We ran optPBE-vdW on a neutral Te vacancy (3-fold site) in LaZrTe3 (C2/m) (30-atom cell, from the pure elements) (remark: doubtful: it includes the strain energy of another functional's geometry) and found that its defect formation energy is 3.46 eV.
When Cs2TaBr3ClI2 (Fmm2) is calculated with r²SCAN+SOC (remark: doubtful: a missing or small moment may come from starting with too little spin, or none), the calculated electronic band gap is 0.00 eV.
We ran DFT (PBEsol) on Ba2Au6ZnGa (R-3m) (remark: without LO-TO splitting) and found that its maximum zone-center phonon frequency (no LO-TO splitting) is 257 cm⁻¹.
When MgLaZnIn(1 1 0) surface (F-43m) (12.8 Å film) is calculated with HSE06 hybrid DFT, the calculated electronic band gap is 0.00 eV.
We ran r²SCAN+rVV10 on a two-dimensional crystal of TaSnPtS6 (Cm) (2 layers) and found that its workfunction is 5.35 eV.
When IrRhCo10Ni2 (Pm) is calculated with SevenNet-l3i5 (machine-learned potential), the isotropic aggregate V_S is 2.722 km s⁻¹ and the Debye temperature (elastic) is 401.4 K.
We ran AM05 on MoTlO4 (Cmmm) (remark: doubtful: it relaxed to a cell whose proportions differ from the given one's by over 8%) and found that its atomic volume is 13.6 Å^3/atom.
We ran DFT (PBEsol) on the (110) surface of Mn2FeGe (F-43m) (10.0 Å film) (remark: doubtful) and found that its electronic density of states near the Fermi level (within about 0.2 eV) is 0.914 states/eV per atom, its spin polarisation in the vicinity of the Fermi level is 11.91 % and its largest on-site spin moment is 2.852 Bohr magnetons.
When americium(III) chloride (AmCl3) (P63/m) is calculated with GAM, the magnetic moment per atom is 1.50 μB per atom.
When Pb substituting for Bi (8-fold site) in Bi3O4Br (P4/mmm) (1 in 12) is calculated with MS1, the total magnetization of the cell is 1 Bohr magnetons and the largest on-site spin moment is 0.303 Bohr magnetons.
When Ba6PtS5(0 1 0) surface (C2/m) (20.1 Å film) is calculated with HSE06 hybrid DFT, the ⟨d_NN⟩ is 3.116 angstrom, the vertical distance between the film's topmost and bottommost nuclei is 17.89 angstrom and the minimum atomic pair distance r_min is 3.042 angstrom.
When a two-dimensional crystal of 2H-niobium ditelluride (1 layer) is calculated with r²SCAN+rVV10, the electronic density of states near the Fermi level (within about 0.2 eV) is 0.970 states/eV per atom.
When wurtzite-stannite Ag2ZnGeS4 is calculated with PET-OMAD-S (machine-learned potential) (remark: without LO-TO splitting), the maximum zone-center phonon frequency (no LO-TO splitting) is 381 cm⁻¹.
When Ag5Au2 (C2/m) is calculated with PET-OMat-S (machine-learned potential), the atomic volume is 17.9 Å^3/atom.
When ordered FeAsSb0.5P0.5 (C2/m) is calculated with r2SCAN meta-GGA, the atomic volume is 15.5 Å^3/atom.
When a manganese-on-vanadium substitution in TiVO3 (R3c) (1 in 8) is calculated with LAK, the total magnetization of the cell is 2 Bohr magnetons and the largest on-site spin moment is 4.388 Bohr magnetons.
We ran PET-OMat-S (machine-learned potential) on Y4PdZn2Al (R-3m) and found that its K_0 is 67 GPa.
When the (100) surface of Rb2UO4 (I4/mmm) (10.8 Å film) is calculated with HSE06 hybrid DFT, the calculated electronic band gap is 2.76 eV.
We ran r2SCAN meta-GGA on PdPt7Sn (Imm2) and found that its mean Pt–neighbor distance (12 nearest neighbors) is 2.811 angstrom.
When the (110) surface of ZrTiFe2 (P4/mmm) (6.4 Å film) is calculated with DFT (PBEsol), the workfunction is 4.24 eV.
When TiNi4(1 1 0) surface (I4/m) (4.0 Å film) is calculated with DFT (PBEsol) (remark: doubtful: the average over energy may be far from the value at the Fermi level itself, and can even change the other way), the electronic density of states near the Fermi level (within about 0.2 eV) is 1.476 states/eV per atom.
When TiVO4 (I41md) is calculated with TM, the calculated electronic band gap is 0.00 eV.
When Au2AgIn(1 0 0) surface (I-4m2) (8.2 Å film) is calculated with r2SCAN meta-GGA, the surface formation energy is 0.94 J/m².
We ran WC on a (100) film of NbPt3 (about 9 Å thick, with Au for the outermost Pt) and found that its electronic density of states near the Fermi level (within about 0.2 eV) is 0.599 states/eV per atom.